First-principles data

Task: estimate the r2SCAN+rVV10 result for the reaction O-SiH3* + AcOH → O-SiH2(OAc)* + H2 (co-reactant's ligand exchange; following O-H* + SiH3(NiPr2) → O-SiH3* + HNiPr2; the grafted Si is bonded to one O of the surface) on α-cristobalite SiO₂(101) surface with 4.9 single silanol groups/nm² (lateral cell size 1.63 nm²) (remark: not checked against measurements).
Answer: adsorption energy before reaction (negative if bound) -0.87 eV, reaction energy (from the separated reactants to the separated products) -1.17 eV, reaction energy (from the separated reactants to the separated products, at the best site found) -1.41 eV, reaction energy (from the separated reactants to the adsorbed products, before desorption) -1.20 eV and desorption energy of the gaseous product 0.03 eV